Simulation summary

[HSE06 on r2SCAN geometries] amorphous In-Ga-Zn-O (In:Ga:Zn = 1:1:2), Ga atom (bonded to 5 O; 3.65 Å from the defect) at interstitial H (charge -1; as H on metal; nearest metals Zn at 1.7 Å, In at 1.9 Å, Zn at 2.3 Å, Zn at 2.9 Å and Ga at 3.1 Å) (remark: such values missed their lab check; a learned potential made the glass; usually not the lowest form at this charge; includes a lasting rearrangement of the glass): ⁷¹Ga C_Q = 27.2 MHz
[HSE06-D3(BJ)//r2SCAN+rVV10] amorphous SiO2 with 4.1 Si-CH3 per nm², etch step (*O)3Si(CH3) + HF(g) + HF(g) → (*O)3SiF + CH4(g) + HF(g) (HF replacing CH3, with a second HF as the proton's relay), at the Si that starts bonded to O at 1.61, O at 1.64, O at 1.66 and C at 1.84 Å, whose 1.84 Å bond breaks, 1.45 nm² cell (remark: may include the release of crowding strain; one patch of a glass that a learned potential made; one site of one small amorphous model): calculated electronic gap of the thin product slab (surface states included, no gas-phase products present) = 6.85 eV, position of the slab's highest occupied electronic level after the step and loss of any gaseous product (vacuum level set to zero) = -8.07 eV, E_LUMO of the reacted slab (E_vac = 0, any gas product removed) = -1.22 eV
[DFT (r2SCAN)] molecular O2 trapped interstitially in an amorphous In/Ga/Zn oxide, In:Ga:Zn = 2:1:2, at a site next to a void, relaxing in charge state 0 to triplet O2 with one O–In bond of 2.57 Å and the other O not bonded to any metal, Fermi level at the CBM, relative to O2 gas (remark: a learned potential made the glass; not checked against measurements, and a related check on crystals missed; without dispersion; one site in one model): E_f (q = 0) = 0.50 eV, E_f (q = -1) = -0.07 eV, E_f (q = -2) = -0.13 eV
[r2SCAN+rVV10//rev-vdW-DF2] acac adsorbed on Rh(111), acac: acetylacetonate (remark: the same calculation in rev-vdW-DF2 missed its lab check; the slab's lower magnetic state isn't used): formation energy referenced to gas-phase CH4, H2O and H2 = 4.42 eV
[r2SCAN+rVV10] clean p(2×2)-reconstructed Ge(100) surface with asymmetric dimers, SiCl4 adsorbed, slab cell with a surface area of 1.28 nm²: minimum Cl(molecule)–Ge(surface) distance = 3.37 Å
[ωB97X-D3(BJ)] gas-phase ligand-exchange reaction CoCl2 + AlH3 → CoHCl + AlH2Cl: d(Co-Cl) for the reacting bond of reactant 1 = 2.09 Å, Mayer bond order of the reacting Co-Cl bond in the first reactant = 1.13, Co Hirshfeld charge (first reactant) = 0.44 e, reacting Al-H bond distance in reactant 2 = 1.59 Å, MBO of the reacting Al–H bond in reactant 2 = 0.95, q_Hirshfeld(Al) in reactant 2 = 0.49 e
[r2SCAN+rVV10//rev-vdW-DF2] the reaction EtCpH* → (EtCp)* + H* on Si-terminated IrSi(011) (axes b < a < c), EtCpH: 1-ethylcyclopentadiene (remark: not checked against measurements): reaction energy relative to isolated adsorbed species, without coadsorbate interactions = 0.24 eV
[B3LYP-D4/C-PCM with no outer waters] [Ni(C7H5N2)(H2O)5]+ in water, octahedral, triplet, ligand bound by 1 ring N; ligand, in any protonation state: benzimidazole: harmonic wavenumber of the highest-frequency mode = 3826 1/cm
[hybrid DFT (HSE06)] zircon-type ZrSiO4, arsenic incorporated on the oxygen sublattice (AsO): nearest-neighbour As–Si distance, charge state 0 = 2.11 Å, As off-site displacement, q = 0 = 0.31 Å, nearest-neighbour As–Si distance, charge state -1 = 2.07 Å, As off-site displacement, q = -1 = 0.64 Å
[LAK ΔSCF on r2SCAN geometries] amorphous In-Ga-Zn-O (In:Ga:Zn = 1:3:2), In atom (with a share of the trapped electrons; neighbours O at 2.09, 2.17, 2.25 and 2.40 Å; nearest metal Zn at 2.67 Å; 3.27 Å from the defect) at interstitial H (charge -1; as a hydroxyl; nearest metals Ga at 2.4 Å, Zn at 2.6 Å, In at 2.9 Å, Zn at 3.0 Å and Zn at 3.0 Å) (remark: not checked against measurements; a learned potential made the glass; metals trap two of the electrons, and in HSE06 such forms are almost never as stable as charge +1; includes a lasting rearrangement of the glass; without the cell's charged background, about 0.2 eV higher per unit of positive charge): In 3d core-level binding energy shift relative to the In average in the defect-free film = -0.61 eV
[DFT (r2SCAN)] θ-alumina (space group C2/m), lithium at an interstitial site (Li_{i}), at the global minimum of its migration energy profile (remark: not checked against measurements): lowest eigenvalue of the elastic dipole tensor in charge state +1, with the Fermi level at the VBM (positive for lattice expansion) = 0.5 eV, middle of the three eigenvalues of the elastic dipole P, charge state q = +1, Fermi level pinned at the VBM, P > 0 for expansion = 6.8 eV, maximum principal elastic dipole, charge +1, EF − E_VBM = 0 (positive for expansion) = 13.3 eV
[r2SCAN + SOC] Hf2Be17 (space group R-3m), r2SCAN lattice parameters and atomic positions: Sharvin conductance per unit area through the (0001) plane = 0.393 ×10¹⁵ S/m², Sharvin conductance per unit area through the (10-10) plane = 0.410 ×10¹⁵ S/m², Sharvin conductance per unit area through the (11-20) plane = 0.401 ×10¹⁵ S/m², Sharvin conductance per unit area through the (10-11) plane = 0.407 ×10¹⁵ S/m²
[r2SCAN + T-matrix and Boltzmann transport] 4H-silicon carbide, platinum incorporated on the silicon sublattice (PtSi), 4H, Si(h) site, charge state -1, 3 unpaired electrons, free-carrier scattering neglected, defect concentration 1×10²⁰ cm⁻³, directionally averaged (remark: this method missed its lab check on dopants that give free carriers; the defect's scattering is probably a little low; leaves out scattering by the defect's spin or reorientation): lattice contribution to thermal conductivity at room temperature including boundary scattering with Lb = 20 nm = 25.3 W m⁻¹ K⁻¹, lattice contribution to thermal conductivity at room temperature including boundary scattering with Lb = 100 nm = 54.6 W m⁻¹ K⁻¹, lattice contribution to thermal conductivity at room temperature including boundary scattering with Lb = 1000 nm = 86.2 W m⁻¹ K⁻¹
[HSE06 on r2SCAN geometries] amorphous In-Ga-Zn-O (In:Ga:Zn = 3:1:2), O atom (neighbours Zn at 1.97 Å (which has 3 O), Zn at 1.99 Å (4 O), In at 2.18 Å (6 O), In at 2.26 Å (6 O); 3.05 Å from the defect) at an O vacancy (charge +1; the missing O was bonded to 3 In and 1 Zn; nearest metals Zn at 1.7 Å, In at 2.1 Å, In at 2.4 Å, In at 2.7 Å and In at 3.4 Å) (remark: not checked against measurements; a learned potential made the glass; it may ionize in a larger cell; this form is never the stable one in HSE06): Fermi contact coupling A_iso of ¹⁷O = -59.1 MHz, principal value of A(¹⁷O) with the smallest magnitude = -49.9 MHz, ¹⁷O hyperfine coupling Ayy (intermediate-magnitude principal value) = -50.2 MHz, principal value of A(¹⁷O) with the largest magnitude = -77.3 MHz
[B3LYP-D4/C-PCM] second transition state in the aqueous cleavage of the Si-O bond of Si(OH)3-OCH3 (a cluster model of deposited SiO2) by HF2⁻, 3 further explicit waters, etchant at 1 mol/L, associative path; at this point: H transfer: length of the Si–O bond to the leaving group = 1.799 Å, magnitude of the imaginary wavenumber = 456 1/cm
[RPBE//r2SCAN+rVV10] Ru (0001), bare, inhibitor layer of acetone (bound by acetone → C3H5O* + ½ H2), slab cell with a surface area of 1.57 nm² (remark: r2SCAN+rVV10 missed its lab check on layers' densities and losses): saturation uptake per unit area, until sites run out or further molecules gain over 1.0 eV less than the first = 3.8 molecules per nm²
[DFT (r2SCAN)] monoclinic (P21/c) ZrO2 with La on 6.25% of the cation sites, Ti on 3.12% of the cation sites and compensating vacancies on 1.56% of the O sites, stress-free, one quasi-random Zr29La2TiO63 cell (remark: not checked against measurements): shortest cell edge in the pseudocubic setting = 5.200 Å, bpc (apc ≤ bpc ≤ cpc) = 5.246 Å, maximum pseudocubic lattice parameter = 5.345 Å
[ωB97X-D3(BJ)] pre-reaction complex for the gas-phase abstraction reaction ZrCl4 + CH3 → ZrCl3 + CH3Cl, spin multiplicity 2: r(Zr–Cl) of the scissile bond = 2.33 Å, MBO(Zr–Cl) for the bond broken during the reaction = 1.10, d(C–Cl) for the bond formed by the reaction = 3.30 Å, C-Cl MBO (bond formed on reaction) = 0.00
[PBE0-D3(BJ)//ωB97X-D3(BJ)] the gas-phase ligand exchange BCl3 + SiH2Cl2 → BHCl2 + SiHCl3 (remark: not checked against measurements): H(products) − H(reactants) at 298 K = -18.5 kJ mol⁻¹
[HSE06 on r2SCAN geometries] amorphous In-Zn-O with In:Zn = 2:1, In atom (neighbours O at 2.12, 2.18, 2.23, 2.28 and 2.30 Å; H at 1.91 Å; nearest metal In at 3.15 Å; 1.91 Å from the defect) at interstitial H (charge -1; as H on metal; nearest metals In at 1.9 Å, In at 1.9 Å, In at 3.0 Å, In at 3.1 Å and In at 3.4 Å) (remark: such values missed their lab check, which had only other elements; a learned potential made the glass; the structure isn't a minimum in HSE06; usually not the lowest form at this charge): ¹¹⁵In nuclear quadrupole coupling constant (C_Q) = -240 MHz, EFG asymmetry parameter η = 0.23
[PBE0-D3(BJ)/SMD//B3LYP-D4] HF2⁻-mediated W–O bond breaking with NH4⁺ participation in the WO3 model compound WO2(OH)-OWO2OH in water, pathway with the new ligand coordinating to the metal first, 3 additional explicit waters, preformed etchant complex at 1 mol/L (remark: this method missed its lab check; includes the metal's uptake of water; the metal may hold too few waters; forms with a further bridge, which can be much lower, were left out): relative free energy of the product complex (PC) at 25 °C, with the sum of the isolated reactants set to zero = -33.9 kJ mol⁻¹
[B3LYP-D4/C-PCM] first transition state in the aqueous cleavage of the Si-Si bond of Si(OH)-Si under the dimer of a nine-atom cage cut from Si(100) and capped with H (a cluster model of silicon) by HF, 3 further explicit waters, etchant at 1 mol/L, associative path; at this point: Si-F forms and 2 H transfers: Si–Si_LG distance (LG: leaving group) = 2.433 Å, magnitude of the imaginary wavenumber = 501 1/cm, interatomic distance r(Si-F) for the developing bond = 1.996 Å, attack angle relative to the bond to the leaving group = 177 °
[rev-vdW-DF2 with HSE06 band edges] wurtzite AlN (space group P63mc), interstitial Mg, with the pure elements as reservoirs (remark: a lower state may be missing; not checked against measurements): energy of defect formation with the Fermi level at the gap centre = 4.66 eV, thermodynamically stable charge state at EF = E_VBM + Eg/2 = 2 e
[ωB97M-V//ωB97X-D3(BJ)] gas-phase dissociation InMe2(NH3)⁺ → InMe(NH3)⁺ + CH3 (remark: not checked against measurements): 0 K dissociation energy = 2.86 eV
[LAK on r2SCAN geometries] amorphous Ga-Zn-O with Ga:Zn = 2:1, O atom (bonded to 2 Ga and 1 Zn at 1.85 to 1.99 Å), pristine, quenched model 1 (remark: such values missed their lab check; a learned potential made the glass): ¹⁷O quadrupole coupling constant (C_Q) = 4.23 MHz
[PBEsol ΔSCF on r2SCAN geometries] m-hafnium oxide, oxygen–hydrogen complex (O_{i}–H_{i}), charge +1, on the O site with 3 Hf at 2.04 to 2.14 Å, atom: O with 1 O at 1.50 Å and 3 Hf at 2.20 to 2.21 Å, bonded to the defect's own O (remark: such values missed their lab check; less sure, as charge may have moved towards the hole): ΔEB(O 1s) relative to the same site in the perfect lattice = 2.76 eV, ΔEB(O 1s) relative to the perfect-crystal O site average = 2.52 eV
[harmonic transition-state theory on RPBE//rev-vdW-DF2] reaction Al(CH3CH(CH2)CH3)3* + TiCpCl3* → Al(CH3CH(CH2)CH3)3Cl* + TiCpCl2* on Al-terminated γ-TiAl(110) (remark: may include the slab's own magnetism; the program warned about an electronic state; only an estimate, as no saddle converged): log10 kb (s⁻¹ per site, unit coverages) at 300 °C = -7.6
[BEEF-vdW on rescaled rev-vdW-DF2 geometries] substitutional N on one Si site 0.4 Å below the Si-terminated ZrSi2(021) surface, axes c < a < b, N relaxes off the site (remark: the same calculation in rev-vdW-DF2 missed its lab check on pure metals): substitution energy E_sub with NH3 gas minus 3/2 H2 as the N reservoir and solid Si as the Si reservoir = 0.53 eV, ΔE_seg (this site minus the equivalent site at 5.3 Å depth) = -2.50 eV
[transition-state theory on r2SCAN+rVV10] Mo (110), bare, reaction HfCl4 → HfCl3* + Cl* at a full inhibitor layer of butylphosphonic acid (bound by BuPO3H2 → PC4H10O3* + ½ H2; 5.9 per nm²), less one molecule per cell,, A = 1.54 nm², P = 10 Pa (remark: not checked against measurements; a lower path may exist; an unconfirmed saddle; the reference layer relaxed to a lower form; the top may be a constrained point on the way into the layer; with estimated vibrations): base-10 logarithm of the Arrhenius A factor for reaction from the adsorbed precursor state in s⁻¹ at 250 °C = 12.5, log10 k_fwd (k_fwd in s⁻¹, adsorbed reactant) at 250 °C = -3.6
[LAK ΔSCF on r2SCAN geometries] amorphous InGaZnO4 of low density (5.24 g/cm³), In atom (with a share of the trapped electrons; neighbours O at 2.12, 2.27 and 2.35 Å; nearest metal Zn at 3.06 Å; 4.08 Å from the defect) at interstitial H (charge -1; as a hydroxyl; nearest metals Ga at 2.4 Å, Zn at 2.8 Å, In at 2.9 Å, Ga at 3.0 Å and Ga at 3.2 Å) (remark: not checked against measurements; a learned potential made the glass; it may ionize in a larger cell; metals trap two of the electrons, and in HSE06 such forms are almost never as stable as charge +1; includes a lasting rearrangement of the glass; without the cell's charged background, about 0.2 eV higher per unit of positive charge): In 3d core-level binding energy shift relative to the In average in the defect-free film = -0.91 eV
[rev-vdW-DF2] P_Al defect in the topmost plane of the Al-terminated (100) surface of NiAl (remark: metastable, as the impurity lies lower away from the site): h_P above the clean-surface top atomic plane = -0.10 Å, P off-centering distance = 0.10 Å, closest phosphorus–nickel contact distance = 2.34 Å, closest phosphorus–aluminum contact distance = 2.74 Å, Bader charge of the phosphorus atom = -0.62 e, max. host atom displacement = 0.06 Å
[RPBE ΔSCF on r2SCAN+rVV10 geometries] clean TiN(100), O atom (bonded to H and C, and to Ti of the surface) of intact adsorbed MeOH, surface coverage 0.86 nm⁻² (remark: its lab check passed, but had no case like this): oxygen 1s electron binding energy below the Fermi level after calibration against a single experimental peak = 534.30 eV